Simulation summary

- gallium phosphide GaP, Se(P) defect, charge +1, atom: P with 4 Ga at 2.34 to 2.37 Å, 3.9 Å from the defect: HSE06 ΔSCF on r2SCAN geometries (remark: such values missed their lab check, which had only other elements; one k-point can split like atoms by about 0.3 eV) P 2p core-level shift relative to the perfect crystal 0.34 eV